Calculated properties

the Au3(NO2)4(NO3)16As (001) surface [P-1, No. 2] was studied in r²SCAN+rVV10 (remark: perhaps lowered by a distortion), where its surface formation energy equals 0.2 J m-2.
Within the study of adsorption in HSE06+D4 (starting from r²SCAN's structures), the Co3MnO8 (10-10) surface [P6_3mc, No. 186] is found to have a ΔE_ads(OH) at the HSE06-D4 level of 1.30 eV.
Within r²SCAN+rVV10, In4AsP3 [Amm2, No. 38] is found to have a density ρ of 4.98 g cm⁻³, an energy relative to the most stable decomposition products of 4 meV per atom and a cohesive energy (E_coh) of 3.38 eV atom⁻¹.
CeFeB4 [Pbam, No. 55] was studied in r2SCAN, where its volume equals 10 Å^3/atom.
Within DD-r²SCANH with spin-orbit coupling, tetragonal AgGaS2 is found to have a computed bandgap energy of 2.6 eV. Experiment gives it a band gap of 2.55 eV (chalcopyrite).
The (110) surface of VAu4 [I4/m] was studied in r2SCAN, where its WF equals 4.9 eV.
Within r2SCAN, W3Ge4 [I4/mmm, No. 139] is found to have a volume of 15 Å^3/atom.
Within r2SCAN, Ta2V3C4 [C2/m, No. 12] is found to have a density ρ of 9.76 g cm⁻³, an energy relative to the most stable decomposition products of 88 meV per atom, a cohesive energy (E_coh) of 7.30 eV atom⁻¹ and a DOS(E_F) of 0.41 per eV per atom.